First-principles data

1. ZrAl3 [Pmmn]: DFT-r2SCAN resistivity times mean free path along worst axis 35.9 ×10⁻¹⁶ Ω m²
2. Y8GaSe4S3 [R-3m]: DFT-r2SCAN resistivity times mean free path along worst axis 46.2 ×10⁻¹⁶ Ω m²
3. PdAu2Al6 [Immm]: DFT-r2SCAN resistivity times mean free path along worst axis 10.7 ×10⁻¹⁶ Ω m²
4. Sc2MgRh3 [P-3m1]: DFT-r2SCAN resistivity times mean free path along worst axis 18.7 ×10⁻¹⁶ Ω m²
5. Ta6MoCr [I4/mmm]: DFT-r2SCAN resistivity times mean free path along worst axis 11.1 ×10⁻¹⁶ Ω m², spin polarisation of current -2 %
6. BaMgAg2In [I-4m2]: DFT-r2SCAN resistivity times mean free path along worst axis 25.9 ×10⁻¹⁶ Ω m²
7. Mo3Fe8Ru [P3m1]: DFT-r2SCAN resistivity times mean free path along worst axis 20.5 ×10⁻¹⁶ Ω m², spin polarisation of current 15 %
8. AgAl4 [I4/mmm]: DFT-r2SCAN resistivity times mean free path along worst axis 10.8 ×10⁻¹⁶ Ω m²